Simulation summary

| crystal | symmetry | method | result |
|---|---|---|---|
| sodium carbide | Immm, No. 71 | r2SCAN meta-GGA | hole mass along the b-axis 1.1 m_0; effective mass of holes in the a direction 7.0 m_0; effective hole mass along the crystallographic c axis 44 m_0 |
| C10H13NO4 | P-1, No. 2 | r2SCAN+rVV10 | hole mass along an axis tilted 2° from [1−10] 7.3 m_0; hole effective mass mh* at 14° from [001] 44 m_0 |
| CuC4NH3I | P-1, No. 2 | r2SCAN+rVV10 | hole mass along an axis tilted 7° from [110] 1.7 m_0; m* of holes at 14° from the a-axis 2.5 m_0; hole effective mass perpendicular to the ab plane 17 m_0 |
| NaYbAs2O7 | C2, No. 5 | r2SCAN meta-GGA | hole mass along the b-axis 8.2 m_0; hole mass along an axis tilted 6° from [101] 11 m_0; hole effective mass mh* at 20° from [001] 27 m_0 |
| K2V3Br8 | C2/m, No. 12 | r2SCAN+U+rVV10 | hole mass along the b-axis 4.6 m_0 |
| C28H28CdCl2N8 | P-1 | r2SCAN+rVV10 | hole mass along an axis tilted 17° from [110] 18 m_0; hole effective mass mh* at 8° from [001] 32 m_0 |
| AgScCr2O8·2H2O | P-1, No. 2 | r2SCAN meta-GGA | hole mass along an axis tilted 11° from [01−1] 7.5 m_0; effective mass of holes at 19° to the ac-plane normal 15 m_0; hole mass along an axis tilted 18° from [1−1−1] 20 m_0 |
| Cs3Ag3Bi2 | R-3m, No. 166 | r2SCAN+rVV10 | in-plane (ab) hole effective mass 0.75 m_0; effective hole mass along the crystallographic c axis 0.81 m_0 |